Computed values

Within DFT (r2SCAN), Li2GeF6 (P-31m) (remark: without LO-TO splitting) is found to have a highest Γ-point phonon frequency of 619 cm-1. Within PET-OMAD-S (machine-learned potential), InGaN2 (#156) (-3% strain along [0001], no Poisson relaxation) (remark: without LO-TO splitting) is found to have a highest Γ-point phonon frequency of 671 cm-1. NbVO5 (#129) (at 6 GPa) was studied in TASK, where its calculated band gap Eg equals 2.5 eV. ZrMo2SiC4 (#156) was studied in DFT (r2SCAN) (remark: without LO-TO splitting), where its highest Γ-point phonon frequency equals 765 cm-1. Within r2SCAN+D3(BJ)-ATM, YCO3F (P-62m) is found to have a calculated band gap Eg of 5.3 eV. PdPt5Ag2 (#71) was studied in DFT (PBEsol), where its bulk modulus K equals 231 GPa. Within optB86b-vdW, Mo4Si3Ge (#12) is found to have a mean density of states in a window of roughly ±0.2 eV centred on EF of 0.738 states/eV per atom. Within DFT (PBEsol), MgLaPd2Al (I-4m2) is found to have a formation enthalpy of -0.7 eV/atom.